First-principles data

compound, system, method, remark, work function Φ [eV]
Ta2S, "Cl_{S} in a sheet, 1 of 8 replaced", optB88-vdW, doubtful, 4.76
Ti6Bi2N, "(0001) film, approximately 14 Å thick, indexed in the ordered unit cell, with As on the outermost Bi sites", BEEF-vdW, doubtful, 4.11